DFT results

| crystal | space group | case | theory | DOS near E_F (about ±0.4 eV) [states/eV per atom] |
|---|---|---|---|---|
| rhombohedral Rh2BaSb | R-3m | Pb(Sb), 1 out of 8 | rev-vdW-DF2 | 0.648 |
| A15 SnV3 | - | - | DFT (LDA) | 1.411 |